Computed values

At the transition-state theory on HSE06-D3(BJ)//r²SCAN+rVV10 level, the reaction Ge-O-H* + Ti(OMe)4 → Ge-O-Ti(OMe)3* + MeOH (next cycle's ligand exchange; following O-H* + GeCl4 → O-GeCl3* + HCl and then O-GeCl3* + H2O → O-GeCl2(OH)* + HCl and then O-GeCl2(OH)* + H2O → O-GeCl(OH)2* + HCl and then O-GeCl(OH)2* + H2O → O-Ge(OH)3* + HCl; the grafted Ge is bonded to one O of the surface) on α-cristobalite SiO2(101) surface with 4.9 single silanol groups/nm² (A_cell = 1.63 nm²) (remark: r2SCAN+rVV10 missed its lab check on barriers; the products lie above the transition state) shows a log10 of the rate constant of crossing the barrier in s⁻¹ (from the adsorbed state, 100 °C) of 6.5, a log10 of the rate constant of crossing the barrier in s⁻¹ (from the adsorbed state, 200 °C) of 7.7, a log10 of the rate constant of crossing the barrier in s⁻¹ (from the adsorbed state, 300 °C) of 8.4 and a log10 of the rate constant of crossing the barrier in s⁻¹ (from the adsorbed state, 400 °C) of 9.0. At the transition-state theory on r²SCAN+rVV10 level, the reaction N-H* + Zr(MeCp)2Me(OMe) → N-Zr(MeCp)2(OMe)* + CH4 (first ligand exchange) on (0001) surface of β-Si3N4 covered with NH2 (6.0 nm⁻²) and NH (6.0 nm⁻²) (A_cell = 1.50 nm²) (remark: this method missed its lab check on barriers) shows a log10 of the rate constant of crossing the barrier in s⁻¹ (from the adsorbed state, 100 °C) of -7.7, a log10 of the rate constant of crossing the barrier in s⁻¹ (from the adsorbed state, 200 °C) of -3.5, a log10 of the rate constant of crossing the barrier in s⁻¹ (from the adsorbed state, 300 °C) of -0.7 and a log10 of the rate constant of crossing the barrier in s⁻¹ (from the adsorbed state, 400 °C) of 1.2.